DFT results

PET-OMat-S (machine-learned potential) gives NbVO4 (I41md) (-4.5% uniaxial strain along [001]) a strain energy per atom of 20.74 meV/atom and a σ (uniaxial, tension positive) of -12.38 GPa. PBE predicts that ordered W₀.₅Mo₀.₅Ru₃ (#187) has a volume per atom of 14.3 Å^3/atom. PBEsol gives K₂La₂Si₃O₁₀ (#139) a lowest optical phonon frequency at Γ (imaginary shown as negative) of 76.58 cm^-1. LDA gives TaNbVN₃ (#156) (+3% [0001] uniaxial strain) (remark: doubtful) a mean density of states in a window of roughly ±0.2 eV centred on E_F of 0.095 states/eV per atom.